Simulation summary

Compound, System, Theory, Remark, QCC C_Q for Zn-67 [MHz]
low-density a-InGaZnO4 model with ρ = 5.24 g·cm⁻³, "Zn atom (bonded to 5 O at 1.95 to 2.12 Å), no defects, quench #7", LAK on r2SCAN geometries, such values missed their lab check; a learned potential made the glass, 9.6